Calculated properties

PBEsol ΔSCF on r2SCAN geometries gives Ca on Hf's site next to interstitial Li in monoclinic HfO2 (space group P21/c) (charge -1, atom: Li with 5 O at 1.89 to 2.26 Å, 1 Ca at 2.33 Å and 1 Hf at 2.63 Å, part of the defect) (remark: such values missed their lab check, which had only other elements) a core-level Li 1s binding-energy shift (relative to Li on Hf's site at charge -3) of 0.81 eV.
HSE06 ΔSCF on r2SCAN geometries predicts that a defect pair of a substitutional Li impurity at the Al site and a N monovacancy (Li_{Al}–V_{N}) in wurtzite aluminium nitride (charge +1, atom: Li with 3 N at 1.92 to 1.95 Å, part of the defect) (remark: such values missed their lab check, which had only other elements) has a core-level Li 1s binding-energy shift (relative to Li on Al's site at charge -2) of 1.85 eV.